DFT results

leucite (KAlSi₂O₆) (I4₁/a, #88) by r2SCAN+rVV10 -> formation energy -3.06 eV per atom; vs lab value: formation enthalpy = -3037.8 kJ/mol, or -3.1485 eV/atom (leucite, 298.15 K)